Calculated properties

YHf2Nb (#25); GGA-PBE; density of states within about 0.2 eV of the Fermi level: 1.025 states/eV per atom; mean Fermi velocity: 2.647 10⁵ m/s
LiPt4PBi2 (#123); GGA-PBE; density of states within about 0.2 eV of the Fermi level: 0.541 states/eV per atom
WMoC2 (#194), under biaxial strain of -0.75% in the (0001) plane; GGA-PBE; density of states within about 0.2 eV of the Fermi level: 0.273 states/eV per atom
CsCl-type LiAu (#221); PW91; density of states within about 0.2 eV of the Fermi level: 0.232 states/eV per atom
GaAl (R-3m); GGA-PBEsol; density of states within about 0.2 eV of the Fermi level: 0.401 states/eV per atom; mean Fermi velocity: 14.11 10⁵ m/s; energy relative to the Cmmm structure: 8.48 meV/atom
Mn2Fe3Co3 (#25); r²SCAN; density of states within about 0.2 eV of the Fermi level: 1.083 states/eV per atom; spin polarisation near the Fermi level: -46.18 %; largest spin moment on one atom: 2.890 μB
TiTaC2 (R-3m), on the lattice of ZrTaC2; GGA-PBEsol; density of states within about 0.2 eV of the Fermi level: 0.337 states/eV per atom; mean Fermi velocity: 6.136 10⁵ m/s
MoReS2Se2 (P-6m2); PBE+D3(BJ); density of states within about 0.2 eV of the Fermi level: 0.389 states/eV per atom
Ta2Nb2Si3Ge (#6), under biaxial strain of -1.5% in the (001) plane; PBEsol+SOC; density of states within about 0.2 eV of the Fermi level: 0.365 states/eV per atom
Sn2Si3 (#8), (001) plane strained biaxially by +2%, remaining dimensions unchanged; GGA-PBEsol; density of states within about 0.2 eV of the Fermi level: 0.059 states/eV per atom; energy relative to the unstrained cell: 9.235 meV/atom; mean in-plane stress, positive in tension: 2.846 GPa
HfTaO4 (#166); GGA-PBE; density of states within about 0.2 eV of the Fermi level: 0.879 states/eV per atom
ZrTaTi2Si4 (#65), uniaxially strained by -0.5% along [100]; GGA-PBEsol; density of states within about 0.2 eV of the Fermi level: 0.576 states/eV per atom; energy relative to the unstrained cell: 0.243 meV/atom; uniaxial stress, positive in tension: -0.762 GPa
NbAlB4 (#47), under biaxial strain of -1.2% in the (100) plane; PBE+SOC; density of states within about 0.2 eV of the Fermi level: 0.216 states/eV per atom
L11 CuNi; GGA-PBEsol (remark: doubtful); density of states within about 0.2 eV of the Fermi level: 0.835 states/eV per atom; spin polarisation near the Fermi level: -14.21 %
LaZn2 (#191), P = 1 GPa; GGA-PBE; density of states within about 0.2 eV of the Fermi level: 0.788 states/eV per atom; mean Fermi velocity: 4.198 10⁵ m/s
HfZrSi2 (#11), (001) plane strained biaxially by +1%, remaining dimensions unchanged; WC; density of states within about 0.2 eV of the Fermi level: 0.238 states/eV per atom; energy relative to the unstrained cell: 3.900 meV/atom; mean in-plane stress, positive in tension: 3.547 GPa
ZrWC2 (P-6m2); GGA-PBE; density of states within about 0.2 eV of the Fermi level: 0.634 states/eV per atom; mean Fermi velocity: 3.078 10⁵ m/s
AgO (#131); LDA; density of states within about 0.2 eV of the Fermi level: 0.427 states/eV per atom; mean Fermi velocity: 3.724 10⁵ m/s
TiWO5 (#38); vdW-DF-C09 (remark: doubtful); density of states within about 0.2 eV of the Fermi level: 0.094 states/eV per atom
HfTi2 (#12), uniaxially strained by +1.2% along [001]; GGA-PBE; density of states within about 0.2 eV of the Fermi level: 1.100 states/eV per atom; energy relative to the unstrained cell: 0.911 meV/atom; uniaxial stress, positive in tension: 1.372 GPa
Co2AgAl2 (#139); GGA-PBE (remark: doubtful); density of states within about 0.2 eV of the Fermi level: 0.751 states/eV per atom
InB4Sb5 (R3m); GGA-PBEsol (remark: doubtful); density of states within about 0.2 eV of the Fermi level: 0.283 states/eV per atom
rock-salt SiC (Fm-3m); WC; density of states within about 0.2 eV of the Fermi level: 0.141 states/eV per atom
SnGeCO (P3m1); PW91 (remark: doubtful); density of states within about 0.2 eV of the Fermi level: 0.069 states/eV per atom
Ba2Ag2CS (P-6m2); GGA-PBE (remark: doubtful); density of states within about 0.2 eV of the Fermi level: 0.114 states/eV per atom
CaZrP2 (#166); LDA; density of states within about 0.2 eV of the Fermi level: 0.164 states/eV per atom; mean Fermi velocity: 6.202 10⁵ m/s
HfZrWC (#187), using the HfTiWC cell parameters; vdW-DF2; density of states within about 0.2 eV of the Fermi level: 0.826 states/eV per atom
VNbCN (#160); WC; density of states within about 0.2 eV of the Fermi level: 0.434 states/eV per atom; mean Fermi velocity: 4.515 10⁵ m/s
MnTe (#194), P = 6 GPa; revPBE (remark: doubtful); density of states within about 0.2 eV of the Fermi level: 0.532 states/eV per atom
CaMgZr2P4 (#123); WC; density of states within about 0.2 eV of the Fermi level: 0.270 states/eV per atom
PtPd3Ni2Si3 (Amm2), -1% uniaxial strain along [001]; optB88-vdW; density of states within about 0.2 eV of the Fermi level: 0.216 states/eV per atom
Ti2Ta2Ir5Ni (P4mm); GGA-PBEsol; density of states within about 0.2 eV of the Fermi level: 0.905 states/eV per atom